Computed values

DFT (r2SCAN) predicts that YCr2Si2C (P4/mmm, tetragonal) has a mean Y Bader volume of 14.3 Å^3, a mean Cr Bader volume of 10.3 Å^3, a mean Si Bader volume of 18.6 Å^3 and a mean C Bader volume of 11.2 Å^3.
r2SCAN+rVV10 predicts that Cs2KBP2 (C2/m, monoclinic) has a mean Cs Bader volume of 41.5 Å^3, a mean K Bader volume of 22.9 Å^3, a mean B Bader volume of 19.3 Å^3 and a mean P Bader volume of 39.9 Å^3.
DFT (r2SCAN) predicts that BaPd2PtGa4 (R-3m, rhombohedral) has a mean Ba Bader volume of 29.0 Å^3, a mean Pd Bader volume of 20.9 Å^3, a mean Pt Bader volume of 19.4 Å^3 and a mean Ga Bader volume of 16.8 Å^3.
DFT (r2SCAN) predicts that Ti4WZn3 (P4/mmm, tetragonal) has a mean Ti Bader volume of 11.5 Å^3, a mean W Bader volume of 22.4 Å^3 and a mean Zn Bader volume of 18.8 Å^3.